r²SCAN predicts that Pt substituting for Pd (10-fold site) in Ti3Co2Pd2As4 [Pm] (1 in 6) has an electronic DOS in a window of about ±0.4 eV centered on the Fermi energy of 0.633 states/eV per atom. HSE predicts that a neutral missing Nb atom (v(Nb)) (site 5 of 7) in Nb13Rh3 [Amm2] (32-atom host supercell) has an electronic DOS in a window of about ±0.4 eV centered on the Fermi energy of 0.697 states/eV per atom. r²SCAN predicts that BiInMg14 [P4/mmm] has an electronic DOS in a window of about ±0.4 eV centered on the Fermi energy of 0.391 states/eV per atom. GGA-PBEsol predicts that a neutral interstitial H atom (H(i)) in C3Hf4Sb [P63/mmc] (48-atom host supercell) (remark: doubtful) has an electronic DOS in a window of about ±0.4 eV centered on the Fermi energy of 0.322 states/eV per atom. GFN1-xTB (tight binding) predicts that a Re dopant on a Nb site (Re(Nb)) in 2H-niobium(IV) sulfide [P63/mmc] (dopant: Re, 12.5%) (remark: doubtful: it relaxed to a cell whose proportions differ from the given one's by over 8%) has an electronic DOS in a window of about ±0.4 eV centered on the Fermi energy of 0.844 states/eV per atom. optB88-vdW predicts that a Nb dopant on a Ta site (Nb(Ta)) (next to 4 S and 2 Se) in MoS6Se2Ta3 [Imm2] (1 in every 6 substituted) has an electronic DOS in a window of about ±0.4 eV centered on the Fermi energy of 0.556 states/eV per atom. HSE06+D3(BJ) gives a Nb dopant on a Zr site (Nb(Zr)) (site 2 of 2) in MoS8WZr2 [Pm] (1 in every 8 substituted) an electronic DOS in a window of about ±0.4 eV centered on the Fermi energy of 0.316 states/eV per atom. vdW-DF2 predicts that CaY3 [P63/mmc] has an electronic DOS in a window of about ±0.4 eV centered on the Fermi energy of 1.859 states/eV per atom. r²SCAN predicts that C8Mo2Si3Ti3 [P3m1] has an electronic DOS in a window of about ±0.4 eV centered on the Fermi energy of 0.322 states/eV per atom. WC gives neutral antisite Rh on the Ru sublattice (Rh(Ru)) in Al3Rh2Ru [P4/mmm] (24-atom host supercell) an electronic DOS in a window of about ±0.4 eV centered on the Fermi energy of 0.243 states/eV per atom. optB88-vdW predicts that CuPd2Pt6 [P-6m2] has an electronic DOS in a window of about ±0.4 eV centered on the Fermi energy of 1.304 states/eV per atom. HSE predicts that a Hf dopant on a Ti site (Hf(Ti)) (site 3 of 5) in Al2N6Ti5V3 [P3m1] (dopant: Hf, 5%) (remark: doubtful: differences from other cells or methods may come from unequal k-meshes, smearings or other settings) has an electronic DOS in a window of about ±0.4 eV centered on the Fermi energy of 0.340 states/eV per atom.